compound  space group  functional  calculated min. direct gap [eV]
Pb3Hg2ZnS6  P3m1  MS0  0.701